At the r2SCAN+rVV10 level, a surface Ti atom (bonded to 5 N, and to F of the adsorbate; 0.1 Å below the adsorbate-free surface's top heavy atom; one of 4 alike) beside the adsorbed product of the step WF5* → WF4* + F* (earlier: WF6 dissociates at its bond to F) on pristine TiN (100) facet (coverage 0.86 per nm²) (remark: the product may have lower forms) shows a shortest Ti–N bond length of 2.02 Å, a Ti-N bond length (max) of 2.17 Å and a Ti(surface)-F(adsorbate) bond distance of 2.06 Å.